* gallium selenide (Ga2Se5) (I4/m, no. 87): r²SCAN+D4 magnetization M 0.00 Bohr magnetons per atom
* strontium cadmium thallium hydride (SrCdTlH) (P4/nmm, no. 129): rev-vdW-DF2 magnetization M 0.00 Bohr magnetons per atom
* molybdenum manganese gallium carbide (MoMnGaC) (P6_3mc, no. 186): r2SCAN magnetization M 0.52 Bohr magnetons per atom
* calcium lead fluoride (CaPb2F6) (I4/mmm, no. 139): r2SCAN magnetization M 0.00 Bohr magnetons per atom
* rubidium thallium oxide (RbTlO2) (R-3m, no. 166): r²SCAN+rVV10 magnetization M 0.00 Bohr magnetons per atom
* PtZnAl intermetallic (F-43m, no. 216): r2SCAN magnetization M 0.00 Bohr magnetons per atom
* rubidium uranium titanium oxide (Rb2UTiO6) (R3m, no. 160): r²SCANh magnetization M 0.00 Bohr magnetons per atom
* thallium strontium bismuth sulfide (TlSr2BiS4) (P2_1/m, no. 11): r²SCAN+rVV10 magnetization M 0.00 Bohr magnetons per atom
* Ca(SCN)2 (Pnnm, no. 58): r2SCAN magnetization M 0.00 Bohr magnetons per atom
* CaRhIn2 intermetallic (Cmcm, no. 63): r2SCAN magnetization M 0.00 Bohr magnetons per atom
* copper nickel vanadium oxide (CuNiV2O6) (P1, no. 1): r²SCAN+U magnetization M 0.10 Bohr magnetons per atom
* NaZn2GaO4 (I-42m): r2SCAN magnetization M 0.00 Bohr magnetons per atom
* ZrP2O6 (R-3): r2SCAN magnetization M 0.00 Bohr magnetons per atom
* NaRe3O9 (P4/mmm): r2SCAN magnetization M 0.00 Bohr magnetons per atom
* Rb2NaZn3P3 (P-62m): rev-vdW-DF2 magnetization M 0.00 Bohr magnetons per atom
* lithium barium phosphide (LiBaP) (P-6m2, no. 187): r2SCAN magnetization M 0.00 Bohr magnetons per atom
* Al2O2Te (Cmc21): r2SCAN magnetization M 0.00 Bohr magnetons per atom
* SnP2S6 (R3, no. 146): r2SCAN magnetization M 0.00 Bohr magnetons per atom
* CsTaSeF4 (P4, no. 75): r²SCAN+rVV10 magnetization M 0.00 Bohr magnetons per atom
* rubidium iodide (RbI3) (Cmcm, no. 63): rev-vdW-DF2 magnetization M 0.00 Bohr magnetons per atom
* palladium tin sulfide (PdSnS) (P2_13, no. 198): PBEsol magnetization M 0.00 Bohr magnetons per atom
* BI3 (P63/mmc): r²SCAN+rVV10 magnetization M 0.00 Bohr magnetons per atom
* Sr3GeS4 (R3m): r2SCAN magnetization M 0.00 Bohr magnetons per atom
* SrMgBiSb (P4/nmm): r2SCAN magnetization M 0.00 Bohr magnetons per atom